## orthorhombic FeSn2 in Fmmm, manganese replacing tin (MnSn) (site 2 of 2), 1 of 24 replaced
r2SCAN results
remark: doubtful: it includes the strain energy of another functional's geometry
energy of substitution: 0.16 eV

## NaCl-type InAs, molybdenum replacing indium (MoIn), 1 of 16 replaced
r2SCAN+rVV10 results
remark: doubtful
energy of substitution: 0.85 eV

## hexagonal Ba3MnN3(0001) in P63/m, 10.9 Å slab
PBEsol results
magnetic moment: 0.14 μ_B/atom

## Pd8Sn in I4/mmm, (110) surface, 5.9 Å film
TM results
density of states within about 0.2 eV of the Fermi energy: 1.217 states/eV per atom

## Ca5Pd4Au in P4/mmm, (101) surface, 13.7 Å film
PBEsol results
density of states within about 0.2 eV of the Fermi energy: 0.477 states/eV per atom

## Y4SnSiS2 in I-4m2
HSE06 results
formation energy from the elements: -1.53 eV per atom

## tetragonal HfPtPdCu(100) in I-4m2, 9.9 Å slab
PBEsol results
work function: 4.51 eV

## hexagonal HfMn6Ge6 in P6/mmm, neutral manganese-on-germanium antisite defect (MnGe) (site 1 of 3), 39 atoms/cell
r2SCAN results
density of states within about 0.4 eV of the Fermi energy: 0.412 states/eV per atom
spin polarization near the Fermi level: -1.90 %
total magnetization of the cell: 42.08 μ_B
largest atomic spin magnetic moment: 3.384 μ_B

## SiO2 in C2, C substituting for Si (site 1 of 4), 5% C
DD-PBE0 results
calculated max. energy gap near EF: 10.99 eV
calculated HOMO-LUMO energy gap ΔEHL: 10.99 eV
experimental value: undoped SiO2 (phase not stated): band gap 9.0 eV (indirect)

## cubic CrSbSe(001) in P213, 9.4 Å slab
r2SCAN results
largest atomic spin magnetic moment: 3.292 μ_B

## BaAs3 in P21/c, (001) surface, 8.5 Å film
PBEsol results
surface energy per unit area: 0.49 J/m²

## hexagonal Ta4NbVN6 in P-6, neutral vanadium-on-tantalum antisite defect (site 3 of 3), supercell size: 36 atoms, reference: pure elements
PBEsol results
energy of formation: 0.75 eV

## orthorhombic NaO3(110) in Imm2, 13.4 Å slab
r2SCAN results
work function: 4.55 eV

## monoclinic Hf3Ta2C5 in C2/m, neutral carbon vacancy (VC) (site 2 of 3), supercell size: 30 atoms, reference: pure elements
LDA results
remark: doubtful: it includes the strain energy of another functional's geometry
energy of formation: 0.91 eV

## monoclinic Ge11C in C2, gallium replacing germanium (GaGe) (site 6 of 6), 1 of 22 replaced
mBJ results
calculated max. energy gap near EF: 0.297 eV
calculated HOMO-LUMO energy gap ΔEHL: 0.000 eV

## orthorhombic Pd2Se3(010) in Pbcn, 6.5 Å slab
PBEsol results
work function: 5.39 eV

## tetragonal BeCd3S4(100) in I-42m, 14.0 Å slab
WC results
ionisation energy: 6.12 eV

## cubic Y6Al2O in Fm-3m, germanium replacing aluminum (GeAl), with 25% germanium
TM results
density of states within about 0.4 eV of the Fermi energy: 0.939 states/eV per atom

## monoclinic Fe2PtCo6 in C2/m
r2SCAN results
density of states within about 0.4 eV of the Fermi energy: 0.778 states/eV per atom
spin polarization near the Fermi level: -67.74 %
largest atomic spin magnetic moment: 2.947 μ_B

## Al3N2As in I-4m2, under -0.75% of biaxial strain in the (001) plane (on the ordered crystal's own axes)
PBEsol results
density of states within about 0.4 eV of the Fermi energy: 0.141 states/eV per atom

## cubic ordered CuI0.25Cl0.75 in P-43m
r2SCAN results
cell volume per atom: 21.1 Å³/atom

## orthorhombic Sc5ZrRu6(001) in Immm, 6.7 Å slab
HISS results
work function: 4.26 eV

## monoclinic Hg2SO4 in P2/c, neutral mercury vacancy (VHg), 28 atoms/cell
B3LYP results
calculated max. energy gap near EF: 3.167 eV
calculated HOMO-LUMO energy gap ΔEHL: 3.167 eV

## orthorhombic Ir5Rh4(010) in Immm, 8.1 Å slab
PBEsol results
work function: 4.92 eV

## cubic perovskite RbUO3, sodium replacing rubidium (NaRb), 1 of 8 replaced
Hartree-Fock results
total magnetization of the cell: 8 μ_B
largest atomic spin magnetic moment: 0.904 μ_B

## orthorhombic Cu3PSe4 in Pmn21, cobalt replacing copper (CoCu) (site 2 of 2), 1 of 12 replaced
SOGGA11 results
remark: doubtful: it includes the strain energy of another functional's geometry
energy of substitution: 0.37 eV

## Pd4Pt4SiGe3 in I4mm
SOGGA results
density of states within about 0.4 eV of the Fermi energy: 0.192 states/eV per atom
energy of mixing ΔE_mix (reference states: PdPtGe and PdPtSi, both in space group P4/nmm): 1.362 meV atom⁻¹

## rhombohedral ordered Sr0.5Ca0.5F(10-10) in R-3m, 11.8 Å slab
HSE06 results
work function: 2.69 eV

## Si2CGe in Pmc21, neutral Ge vacancy (site 2 of 2), 32-atom cell
HSE06 results
density of states within about 0.4 eV of the Fermi energy: 0.083 states/eV per atom

## monoclinic ordered In0.75Ga0.125Al0.125N in Pm, neutral nitrogen vacancy (VN) (site 8 of 8), 32 atoms/cell
r2SCAN+rVV10 results
remark: doubtful
total magnetization of the cell: 0.500 μ_B
largest atomic spin magnetic moment: 0.020 μ_B

## NaN3 in R-3m, (10-10) surface, 7.4 Å film
rMS-RPBEl results
calculated VBM–CBM gap: 1.50 eV

## monoclinic ordered In0.8Al0.2P0.4As0.6 in Cm, tin replacing indium (SnIn) (site 2 of 4), 1 of 12 replaced
PBEsol results
calculated HOMO-LUMO energy gap ΔEHL: 0.000 eV